Computed values

Q: What does LDA give for HfPtTe4 [#10] (lattice parameters set to TiPtTe4 values)?
A: The theoretical energy gap is 0.00 eV.

Q: What does PBEsol+D3(BJ) give for CuCNS [P63mc]?
A: The electron effective mass m* is 0.84 m_e.

Q: What does PBEsol give for Mo2TiSi2C5 [#156]?
A: The theoretical energy gap is 0.00 eV.

Task: estimate the HSE06 result for Ta3VRh2 [#42].
Answer: ΔHf -0.33 eV/atom